First-principles data

MgHg2STe2 [Cm, No. 8], at 0.5 GPa / DFT-HSE06 / cell length a: 14.70 Å / b lattice parameter: 4.462 Å / lattice constant c: 6.226 Å / theoretical density: 6.389 g/cm^3 / ⟨d_NN⟩: 2.603 Å / shortest Mg–neighbor distance in the first coordination shell: 2.423 Å